DFT results

Task: estimate the r²SCAN result for SrCaYBiO₆ (P222).
Answer: E_hull 33 meV per atom, atomisation energy per atom 5.37 eV atom⁻¹, density ρ 5.96 g/cm^3 and spin-orbit-corrected formation energy per atom -2.586 eV atom⁻¹

Q: What does r²SCAN give for Ni₂BiS (I4̄2d)?
A: The heat of formation is -0.2 eV atom⁻¹.

Task: estimate the r²SCAN result for Mg₂RhPd₉ (P4/mmm).
Answer: heat of formation -0.3 eV atom⁻¹

Q: What does r²SCAN+rVV10 give for RbAg₂BiBr₆ (R3)?
A: The ab-plane effective electron mass is 0.63 mₑ and the me* along c is 1.8 mₑ.

Task: estimate the r²SCAN result for Sc₃RuIr₂ (P3̄m1).
Answer: average Bader volume of Sc 9.6 Å3, average Bader volume of Ru 21.2 Å3 and average Bader volume of Ir 24.3 Å3

Q: What does r²SCAN give for AgGa₆Al₅ (C2/m)?
A: The reflectance at 450 nm is 85 %, the reflectance at 550 nm is 83 %, the reflectance at 633 nm is 81 % and the reflectance at 650 nm is 80 %.

Q: What does r²SCAN+rVV10 give for C16H32Cl2Ga2N2O2 (P-1)?
A: The E_hull is 143 meV per atom, the atomisation energy per atom is 4.25 eV atom⁻¹ and the density ρ is 1.55 g/cm^3.

Task: estimate the r²SCAN result for SrIr₄P₃ (P4/mmm).
Answer: heat of formation -0.8 eV atom⁻¹